Computed values

We ran rev-vdW-DF2 on the band of the C-C stretch of CH2 bonded to C and O (mixed with the rock of CH2 bonded to C and O; one mode per cell) at the reacting site after the step O-HfCl3* + glycol → O-HfCl2(OCH2CH2OH)* + HCl (earlier: HfCl4 binds at O-H and loses Cl as HCl) on (101) surface of α-cristobalite SiO2 with 4.9 Q³ silanols/nm² (1.6 nm² cell) (remark: not checked against measurements; the product may have lower forms) and found that its absolute IR intensity A per cell (E-field perpendicular to the surface) is 51 km/mol.
When the band of the Si-H stretch of SiH bonded to two Cl and Ge (one mode per cell) at the reacting site after the step SiH2Cl2(g) → SiHCl2* + H* (at two bonded surface atoms (bare Ge and bare Ge)) on Ge(110) slab with H atoms on the remaining surface sites (1.4 nm² cell) is calculated with rev-vdW-DF2 (remark: not checked against measurements; the product may have lower forms), the absolute IR intensity A per cell (E-field perpendicular to the surface) is 0.1 km/mol.
When the band of the symmetric N-H stretch of NH2 bonded to Hf (one mode per cell) at the reacting site before the step N-HfCl2(NH2)* + NH3 → N-HfCl(NH2)2* + HCl (earlier: HfCl4 binds at N-H and loses Cl as HCl, then NH3 replaces the grafted group's Cl with NH2, releasing HCl) on (0001) face of beta-Si3N4 carrying 6.0 NH2 sites and 6.0 NH sites per nm² (1.5 nm² cell) is calculated with rev-vdW-DF2 (remark: not checked against measurements), the absolute IR intensity A per cell (E-field perpendicular to the surface) is 0.4 km/mol.
When the band of the C-C stretch of CH bonded to two C and Co (mixed with the bend of CH bonded to two C and Co; the higher in wavenumber of 2 such; 2 modes per cell) at the reacting site after the step CoCp(CO)2 → Co(C5H5)(CO)* + CO* on bare Rh(111) (1.0 nm² cell) is calculated with rev-vdW-DF2 (remark: not checked against measurements; the product may have lower forms), the absolute IR intensity A per cell (E-field perpendicular to the surface) is 0.0 km/mol.
We ran rev-vdW-DF2 on the band of the Ga-O stretch of OH bonded to Ga (one mode per cell) at the reacting site after the step O-MoO2Cl* + H2O → O-MoO2(OH)* + HCl (earlier: MoO2Cl2 binds at O-H and loses Cl as HCl) on amorphous InGaZnO4 slab bearing 6.9 OH per square nanometer of surface (1.2 nm² cell) (remark: not checked against measurements; one small patch, and a learned potential made the glass; the product may have lower forms) and found that its absolute IR intensity A per cell (E-field perpendicular to the surface) is 26 km/mol.
We ran r²SCAN+rVV10 on the band of the N-C stretch of CH3 bonded to N (mixed with the N-C stretch of CH2 bonded to C and N; C-C stretch of CH3 bonded to C; the higher in wavenumber of 2 such; one mode per cell) at the reacting site after the step O-H* + Hf(NEtMe)4 → O-Hf(NEtMe)3* + HNEtMe on silicon (100)-(2×1) surface with one OH group and one hydrogen atom per dimer and the groups lined up on one side of the row (1.2 nm² cell) (remark: not checked against measurements; the product may have lower forms) and found that its absolute IR intensity A per cell (E-field perpendicular to the surface) is 19 km/mol.
When the band of the O-H stretch of hydrogen-bonded OH bonded to two Al (the lower in wavenumber of 2 such; one mode per cell) at the reacting site after the step O-H* + (O)2MoF4* → (O)3MoF3* + HF (earlier: MoF6 binds at O-H and loses F as HF, then the grafted group loses F as HF to another O-H) on hydroxylated α-Al2O3(0001), with 15.3 bridging OH per nm² (1.4 nm² cell) is calculated with DFT-PBEsol (remark: not checked against measurements; the product may have lower forms; rough, from few k-points), the sum of the two in-plane components of the infrared intensity per cell is 430 km/mol.
We ran rev-vdW-DF2 on the band of the wag of NH2 bonded to Al (the lower in wavenumber of 2 such; 2 modes per cell) at the reacting site before the step N-H* + N-Hf(NH2)3* → (N)2Hf(NH2)2* + NH3 (earlier: HfCl4 binds at N-H and loses Cl as HCl, then NH3 replaces the grafted group's Cl with NH2, releasing HCl (three times)) on saturated AlN(10-10) with one Al–NH2 bond per topmost Al and one N–H bond per topmost N (0.9 nm² cell) (remark: not checked against measurements) and found that its absolute IR intensity A per cell (E-field perpendicular to the surface) is 3.7 km/mol.
When the band of the Si-O stretch of OH bonded to Si (mixed with the bend of OH bonded to Si; motion of the slab's own bonds; one mode per cell) at the reacting site after the step O-H* + Hf(NMe2)4 → O-Hf(NMe2)3* + HNMe2 on Si0.5Ge0.5(100), with OH on each dimer's Si and H on its Ge, on alternate sides of the row (1.2 nm² cell) is calculated with DFT-PBEsol (remark: not checked against measurements; one random arrangement of the alloy; the product may have lower forms), the absolute IR intensity A per cell (E-field perpendicular to the surface) is 35 km/mol.
We ran DFT-PBEsol on the band of the antisymmetric Hf-F stretch of F bonded to two Hf (one mode per cell) on amorphous HfO2 with 6.7 F per nm² (1.2 nm² cell) (remark: not checked against measurements; one small patch, and a learned potential made the glass) and found that its absolute IR intensity A per cell (E-field perpendicular to the surface) is 2.5 km/mol.
When the band of the in-plane vibration of H bonded to three Mo (mixed with the up-and-down vibration of H bonded to three Mo; 2 modes per cell) at the reacting site before the step Me* + H* → CH4 (earlier: CH4 dissociates at a bond to H) on clean Mo(110) (1.1 nm² cell) is calculated with rev-vdW-DF2 (remark: not checked against measurements), the absolute IR intensity A per cell (E-field perpendicular to the surface) is 0.6 km/mol.
When the band of the O-H stretch of OH bonded to Ga (the lower in wavenumber of 2 such; one mode per cell) at the reacting site after the step O-H* + SiMe3(NMe2) → O-SiMe3* + HNMe2 on saturated GaAs(110) with one Ga–OH bond per topmost Ga and one As–H bond per topmost As (1.4 nm² cell) is calculated with rev-vdW-DF2 (remark: not checked against measurements; the product may have lower forms), the absolute IR intensity A per cell (E-field perpendicular to the surface) is 4.6 km/mol.